- gaseous Zr(NEt2), name: (diethylamido)zirconium: PBE0-D3(BJ)//ωB97X-D3(BJ) (remark: not checked against measurements) E(neutral) − E(anion) at the anion's equilibrium geometry 0.64 eV